{"compound": "Y3Pt12Ga", "space_group": "P4/mmm, No. 123", "method": "r²SCAN", "average QTAIM atomic volume of Y [Å3]": 12.1, "average QTAIM atomic volume of Pt [Å3]": 18.3, "average QTAIM atomic volume of Ga [Å3]": 10.5}